{"formula": "OsSb2", "sg": "Pnnm", "experiment": "band gap 0.2 eV", "xc": "M06", "theoretical electronic band gap [eV]": 1.61}
{"formula": "BaCa3S4", "sg": "P4/mmm, no. 123", "case": "at 2 GPa", "xc": "r²SCAN0", "theoretical electronic band gap [eV]": 4.00}
{"formula": "CoPt3", "sg": "C2/m, no. 12", "case": "+2.4% biaxial strain in the (001) plane", "xc": "HSE06 hybrid DFT", "theoretical electronic band gap [eV]": 0.00}
{"formula": "SrAg2InGe", "sg": "Imm2, no. 44", "xc": "DFT (PBEsol)", "theoretical electronic band gap [eV]": 0.00}
{"formula": "hexagonal GST147", "case": "+2.4% uniaxial strain along [1-100], other dimensions held", "experiment": "GeSb4Te7 (amorphous): optical gap 0.5 eV (film, optical transmission)", "xc": "SCAN", "theoretical electronic band gap [eV]": 0.20}
{"formula": "AgTeO", "sg": "P1, no. 1", "case": "-3% biaxial strain in the (001) plane", "xc": "HSE12", "theoretical electronic band gap [eV]": 1.07}
{"formula": "CrMoSi4C6", "sg": "P3m1, no. 156", "xc": "HSE06 hybrid DFT", "theoretical electronic band gap [eV]": 0.00}
{"formula": "LaY3GePTe2", "sg": "Pm, no. 6", "xc": "DFT (PBEsol)", "theoretical electronic band gap [eV]": 0.00}
{"formula": "Mg2Pb3S3Se2", "sg": "R-3m, no. 166", "case": "+1% biaxial strain in the (10-10) plane", "xc": "HSE06 hybrid DFT", "theoretical electronic band gap [eV]": 0.96}
{"formula": "Al3InAs4", "sg": "P-43m, no. 215", "case": "at 1.5 GPa", "xc": "HSE06 hybrid DFT", "theoretical electronic band gap [eV]": 2.18}
{"formula": "RbNaH2I4", "sg": "I222, no. 23", "xc": "HSE06 hybrid DFT", "theoretical electronic band gap [eV]": 4.58}
{"formula": "IrTeCl", "sg": "P3m1, no. 156", "xc": "r²SCAN0", "theoretical electronic band gap [eV]": 3.06}